Calculated properties

1. Nb2AlC MAX phase (P63/mmc): r²SCAN+rVV10 atomization energy per atom 6.85 eV atom⁻¹
2. Tl6SeI4 (P4/mnc): B3LYP (remark: it relaxed far from the starting structure) E_f -0.76 eV atom⁻¹; vs observed: formation enthalpy = -609.7 kJ/mol (298 K, EMF)
3. DyNiSb (F-43m): BLYP E_f -0.87 eV atom⁻¹
4. MnB4 (P21/c): optB88-vdW spin magnetic moment μS on the manganese atom 0.00 μ_B